Al(CH3)2 adsorbed on Al-terminated RuAl(100) precovered with 1.9 dmbd per nm², 1.61 nm² cell, dmbd: 2,3-dimethylbutadiene | r²SCAN+rVV10//rev-vdW-DF2 (remark: the same calculation in rev-vdW-DF2 missed its lab check on clean surfaces; the program warned about an electronic state; the clean surface's cell may differ in width) | ΔΔE_ads vs. clean surface (positive = weaker binding) -0.35 eV